one ruthenium atom incorporated on the nickel sublattice of NiAl at 4.3 Å below the aluminum-terminated (100) face | rev-vdW-DF2 | z(Ru) − z(top atoms of clean surface) -4.27 angstrom | distance of Ru from the ideal lattice position 0.03 angstrom | closest ruthenium–aluminum contact distance 2.52 angstrom | closest ruthenium–nickel contact distance 2.87 angstrom | net charge on ruthenium (Bader partitioning) -2.72 e | maximum host-atom displacement Δr_max 0.08 angstrom